Calculations on Cl₅CsPu₂ in Immm with r²SCAN+rVV10 yield an electron effective mass mn* (density of states) of 0.60 m0, an effective DOS Nc (T = 300 K) of 1.2e+19 per cm³, a CB1–CB2 separation within the CBM spin channel of 0.13 eV, an energy offset to the CBM of the other spin channel of 0.40 eV, an effective mass of a hole (m*h) of 9.2 m0 and a hole DOS effective mass of 8.6 m0.

Calculations on CeK₂ScSe₄ in P2/m with r²SCAN+rVV10 yield an electron effective mass mn* (density of states) of 0.83 m0, an effective DOS Nc (T = 300 K) of 1.9e+19 per cm³, a CB1–CB2 separation within the CBM spin channel of 0.10 eV, an energy offset to the CBM of the other spin channel of 0.05 eV, a hole DOS effective mass of 14 m0 and a 300 K effective density of valence-band states NV of 1.4e+21 per cm³.

With r²SCAN+rVV10, we obtain for C₃₂H₃₄ in P1̄ an electron effective mass mn* (density of states) of 8.0 m0, an effective DOS Nc (T = 300 K) of 5.7e+20 per cm³, an energy offset of the second conduction band from the first of 0.06 eV, an effective mass of a hole (m*h) of 25 m0, a hole DOS effective mass of 15 m0 and a 300 K effective density of valence-band states NV of 1.4e+21 per cm³.

Calculations on C₁₁H₁₈O₃S₂ in P2₁ with r²SCAN+rVV10 yield an electron effective mass mn* (density of states) of 1.8 m0, an effective DOS Nc (T = 300 K) of 5.8e+19 per cm³, an energy offset of the second conduction band from the first of 0.35 eV, an effective mass of a hole (m*h) of 42 m0, a hole DOS effective mass of 21 m0 and a 300 K effective density of valence-band states NV of 2.5e+21 per cm³.

Calculations on chromium orthoniobate in I4̄m2 with r²SCAN+U yield an electron effective mass mn* (density of states) of 1.0 m0, an effective DOS Nc (T = 300 K) of 2.6e+19 per cm³, a CB1–CB2 separation within the CBM spin channel of 1.35 eV, an energy offset to the CBM of the other spin channel of 0.02 eV, an effective mass of a hole (m*h) of 2.4 m0 and a hole DOS effective mass of 2.2 m0.

With r²SCAN+rVV10, we obtain for GeI₂SmY in P3m1 an electron effective mass mn* (density of states) of 1.1 m0, an effective DOS Nc (T = 300 K) of 3e+19 per cm³, an energy offset of the second conduction band from the first of 2.47 eV, an effective mass of a hole (m*h) of 0.98 m0, a hole DOS effective mass of 2.0 m0 and a 300 K effective density of valence-band states NV of 6.9e+19 per cm³.

Calculations on Br₂CGd₂ in P3̄m1 with r²SCAN+rVV10 yield an electron effective mass mn* (density of states) of 0.84 m0, an effective DOS Nc (T = 300 K) of 1.9e+19 per cm³, a CB1–CB2 separation within the CBM spin channel of 3.54 eV, an energy offset to the CBM of the other spin channel of 0.73 eV, an effective mass of a hole (m*h) of 1.3 m0 and a hole DOS effective mass of 2.5 m0.

Calculations on Co₃MgO₁₄P₄ in P2₁/c with r²SCAN+U yield an electron effective mass mn* (density of states) of 24 m0, an effective DOS Nc (T = 300 K) of 3e+21 per cm³, a CB1–CB2 separation within the CBM spin channel of 0.40 eV, a hole DOS effective mass of 18 m0, a 300 K effective density of valence-band states NV of 1.9e+21 per cm³ and an energy separation to the next valence band of the same spin of 0.06 eV.

Calculations on Ag₂B₂SSe₃ in C2 with r2SCAN meta-GGA yield an electron effective mass mn* (density of states) of 0.32 m0, an effective DOS Nc (T = 300 K) of 4.5e+18 per cm³, an energy offset of the second conduction band from the first of 0.39 eV, an effective mass of a hole (m*h) of 0.91 m0, a hole DOS effective mass of 2.3 m0 and a 300 K effective density of valence-band states NV of 9e+19 per cm³.

Calculations on AuIKRb in R3m with r²SCAN+rVV10 yield an electron effective mass mn* (density of states) of 1.5 m0, an effective DOS Nc (T = 300 K) of 4.4e+19 per cm³, an energy offset of the second conduction band from the first of 1.56 eV, an effective mass of a hole (m*h) of 3.2 m0, a hole DOS effective mass of 8.8 m0 and a 300 K effective density of valence-band states NV of 6.6e+20 per cm³.

Calculations on Ca2BeSi2O7 in P-421m with r2SCAN meta-GGA yield an electron effective mass mn* (density of states) of 0.52 m0, an effective DOS Nc (T = 300 K) of 9.4e+18 per cm³, an energy offset of the second conduction band from the first of 1.29 eV, an effective mass of a hole (m*h) of 4.1 m0, a hole DOS effective mass of 12 m0 and a 300 K effective density of valence-band states NV of 1e+21 per cm³.

With r²SCAN+rVV10, we obtain for Ag₂Br₆PbSn in R3̄ an electron effective mass mn* (density of states) of 1.5 m0, an effective DOS Nc (T = 300 K) of 4.8e+19 per cm³, an energy offset of the second conduction band from the first of 0.47 eV, an effective mass of a hole (m*h) of 0.49 m0, a hole DOS effective mass of 0.46 m0 and a 300 K effective density of valence-band states NV of 7.8e+18 per cm³.

With r²SCAN+rVV10, we obtain for C₆H₈CaN₂O₈S₂ in P1̄ an electron effective mass mn* (density of states) of 4.3 m0, an effective DOS Nc (T = 300 K) of 2.3e+20 per cm³, an energy offset of the second conduction band from the first of 0.16 eV, an effective mass of a hole (m*h) of 20 m0, a hole DOS effective mass of 16 m0 and a 300 K effective density of valence-band states NV of 1.6e+21 per cm³.

Calculations on AlLaO₆U in P3̄1c with r2SCAN meta-GGA yield an electron effective mass mn* (density of states) of 17 m0, an effective DOS Nc (T = 300 K) of 1.8e+21 per cm³, an energy offset of the second conduction band from the first of 0.00 eV, an effective mass of a hole (m*h) of 2.2 m0, a hole DOS effective mass of 3.2 m0 and a 300 K effective density of valence-band states NV of 1.4e+20 per cm³.

With r2SCAN meta-GGA, we obtain for AgCuF₆ in P312 an electron effective mass mn* (density of states) of 2.3 m0, an effective DOS Nc (T = 300 K) of 8.9e+19 per cm³, a CB1–CB2 separation within the CBM spin channel of 0.10 eV, an energy offset to the CBM of the other spin channel of 0.39 eV, an effective mass of a hole (m*h) of 1.8 m0 and a hole DOS effective mass of 1.8 m0.

With r²SCAN+rVV10, we obtain for NaSmTe₂ in R3̄m an electron effective mass mn* (density of states) of 1.2 m0, an effective DOS Nc (T = 300 K) of 3.2e+19 per cm³, an energy offset of the second conduction band from the first of 2.12 eV, an effective mass of a hole (m*h) of 0.57 m0, a hole DOS effective mass of 1.1 m0 and a 300 K effective density of valence-band states NV of 2.9e+19 per cm³.

With r²SCAN+U, we obtain for SrNiCo2F8 in P2/m an electron effective mass mn* (density of states) of 22 m0, an effective DOS Nc (T = 300 K) of 2.6e+21 per cm³, a CB1–CB2 separation within the CBM spin channel of 0.00 eV, an effective mass of a hole (m*h) of 46 m0, a hole DOS effective mass of 20 m0 and a 300 K effective density of valence-band states NV of 2.3e+21 per cm³.

With r²SCAN+U, we obtain for F₉O₃V₄ in P1 an electron effective mass mn* (density of states) of 12 m0, an effective DOS Nc (T = 300 K) of 1e+21 per cm³, a CB1–CB2 separation within the CBM spin channel of 0.30 eV, an effective mass of a hole (m*h) of 5.5 m0, a hole DOS effective mass of 6.7 m0 and a 300 K effective density of valence-band states NV of 4.3e+20 per cm³.

Calculations on Mg3UN4 in I4/mmm with r2SCAN meta-GGA yield an electron effective mass mn* (density of states) of 47 m0, an effective DOS Nc (T = 300 K) of 8e+21 per cm³, an energy offset of the second conduction band from the first of 0.09 eV, an effective mass of a hole (m*h) of 1.5 m0, a hole DOS effective mass of 3.2 m0 and a 300 K effective density of valence-band states NV of 1.4e+20 per cm³.

With r2SCAN meta-GGA, we obtain for BaCuO₄ in P1̄ an electron effective mass mn* (density of states) of 5.9 m0, an effective DOS Nc (T = 300 K) of 3.6e+20 per cm³, a CB1–CB2 separation within the CBM spin channel of 0.39 eV, an effective mass of a hole (m*h) of 3.6 m0, a hole DOS effective mass of 5.7 m0 and a 300 K effective density of valence-band states NV of 3.4e+20 per cm³.

With r²SCAN+rVV10, we obtain for Br₄CsKRb₂ in P2/m an electron effective mass mn* (density of states) of 0.38 m0, an effective DOS Nc (T = 300 K) of 6e+18 per cm³, an energy offset of the second conduction band from the first of 0.85 eV, an effective mass of a hole (m*h) of 3.1 m0, a hole DOS effective mass of 6.7 m0 and a 300 K effective density of valence-band states NV of 4.4e+20 per cm³.

Calculations on C₁₄H₉O₁₀S₂Yb in P1̄ with r²SCAN+rVV10 yield an electron effective mass mn* (density of states) of 20 m0, an effective DOS Nc (T = 300 K) of 2.3e+21 per cm³, a CB1–CB2 separation within the CBM spin channel of 1.42 eV, an effective mass of a hole (m*h) of 8.6 m0, a hole DOS effective mass of 11 m0 and a 300 K effective density of valence-band states NV of 9.4e+20 per cm³.

With r2SCAN meta-GGA, we obtain for RbPO3 in P21/c an electron effective mass mn* (density of states) of 0.53 m0, an effective DOS Nc (T = 300 K) of 9.6e+18 per cm³, an energy offset of the second conduction band from the first of 0.81 eV, an effective mass of a hole (m*h) of 18 m0, a hole DOS effective mass of 11 m0 and a 300 K effective density of valence-band states NV of 9.1e+20 per cm³.

Calculations on Dy₃NOS₂ in C2/m with r2SCAN meta-GGA yield an electron effective mass mn* (density of states) of 1.6 m0, an effective DOS Nc (T = 300 K) of 5.1e+19 per cm³, an energy offset of the second conduction band from the first of 0.25 eV, an effective mass of a hole (m*h) of 1.2 m0, a hole DOS effective mass of 2.1 m0 and a 300 K effective density of valence-band states NV of 7.9e+19 per cm³.